We ran PBEsol + SOC on ThAu2 (P6/mmm, no. 191) and found that its (1/ρ)(dρ/dT) at 300 K is 0.34 % per K, its electrical resistivity at 77 K is 4.8 micro-ohm cm, its resistivity of a 8 nm nanowire along the most favorable of the three axes at 300 K is 28 micro-ohm cm, its current-weighted electron mean free path at 300 K is 7.6 nm, its Drude relaxation time at 300 K is 11 fs and its κel at 300 K from the Wiedemann–Franz relation is 34 W/(m K).
We ran DFT-r2SCAN on Heusler Ni2ZrGa and found that its (1/ρ)(dρ/dT) at 300 K is 0.34 % per K, its electrical resistivity at 77 K is 26 micro-ohm cm, its resistivity of a 8 nm nanowire along the most favorable of the three axes at 300 K is 120 micro-ohm cm, its current-weighted electron mean free path at 300 K is 1.1 nm, its Drude relaxation time at 300 K is 2.4 fs and its κel at 300 K from the Wiedemann–Franz relation is 6.4 W/(m K).